Simulation summary

| crystal | system | functional | remark | log10 of the uptake rate on TiN(100) over that on SiO2 (250 °C) | log10 of the uptake rate on TiN(100) over that on SiO2 (400 °C) | log10 of the uptake rate on TiN(100) over that on SiO2 (550 °C) |
|---|---|---|---|---|---|---|
| bare TiN(100) vs. amorphous SiO2 (4.1 OH nm⁻²) | initial uptake of WF6 after the inhibitor aniline (100 Pa; a layer with a one-molecule gap in each cell wherever it stays), precursor gas at 10 Pa | transition-state theory on rev-vdW-DF2//r²SCAN+rVV10 (no better than guessing on published processes) | this method missed its lab check on sticking probabilities; first steps on ideal surfaces, not a film's selectivity; one patch of a glass that a learned potential made; the slab has a lower form; this approach missed its lab check on selectivity; uptake on TiN(100) is rough | 5.2 | 4.4 | 3.9 |